Computed values

Calculations on AlGa2SbAs2 (P3m1) with DFT-HSE06 yield a calculated band gap of 0.69 eV. Calculations on PtNi3Ga4 (R3) with PW91 yield a calculated band gap of 0.00 eV. With DFT-HSE06, we obtain for CsKPdBr4 (Pmmm) (+6.75% shear strain between [100] and [010]) a calculated band gap of 2.58 eV. Calculations on ScInO3 (R3c) (+1% biaxial strain in the (0001) plane) with DFT (LDA) yield a calculated band gap of 2.74 eV. Calculations on PtPdSi2 (Pmn21) (+2.25% shear strain between [001] and [100]) with DFT-PBE yield a calculated band gap of 0.00 eV. As measured, unstrained KF (Fm-3m) has a band gap of 10.5 eV. Calculations on KF (Fm-3m) (+1% uniaxial strain along [001]) with DFT-HSE06 yield a calculated band gap of 8.23 eV. Experimentally, Si0.5Ge0.5 (alloy, amorphous) has an optical gap of 1.43 eV (film, hydrogenated a-Si,Ge:H, about 50 at.% Ge, magnetron sputtered, Tauc plot). With DFT-PBEsol, we obtain for SiGe (P3m1) (+3% biaxial strain in the (11-20) plane) a calculated band gap of 0.00 eV. With DFT-r2SCAN, we obtain for PtSTe (P3m1) a calculated band gap of 0.00 eV. With PBE0, we obtain for Al4PAs3 (Pc) a calculated band gap of 2.85 eV. As measured, unstrained InGaO3 (β-Ga2O3 type, C2/m) has a band gap of 3.3 eV (approximate). Calculations on InGaO3 (R-3) (+0.5% biaxial strain in the (0001) plane) with HSE06@PBE yield a calculated band gap of 3.22 eV. Measurements on unstrained C (graphite, P63/mmc) find a band gap of 0.0 eV (0 K). Calculations on graphite (carbon) (P63/mmc) (-1% biaxial strain in the (0001) plane) with MS2 yield a calculated band gap of 0.00 eV. Experimentally, BaTiO3 (P4mm) has a band gap of 3.3 eV (n-type). With DFT-PBE, we obtain for rhombohedral barium titanium oxide (-0.8% uniaxial strain along [0001]) a calculated band gap of 2.56 eV.